Q: What does HSE give for Li$_{2}$UGeTe$_{4}$ (P2/m, no. 10)?
A: The calculated band gap is 1.0 eV.

Task: estimate the HSE result for SrZn(AsO4)(OH) (P212121).
Answer: calculated band gap 4.9 eV

Q: What does r²SCAN give for VCrC (P3m1, no. 156)?
A: The calculated band gap is 0.0 eV.

In experiments on Ga2Te3 (F-43m), the band gap is 1.1 eV (298 K).
Q: What does HSE give for digallium tritelluride (Cc, no. 9)?
A: The calculated band gap is 1.4 eV.